According to B3LYP-D4/C-PCM with 12 explicit outer waters, [Ni(C4H4O4)(H2O)5] in water (octahedral, triplet, ligand bound by 1 carboxyl O; ligand, in any protonation state: succinate) has an avg. d(Ni–O_carboxyl) of 2.071 Å, a mean nickel–oxygen distance for inner-sphere water ligands of 2.101 Å, a number of solute–H···OH₂ hydrogen bonds to the outer waters of 6 and a hydrogen-bond number NHB (donor: outer waters, acceptor: solute) of 7.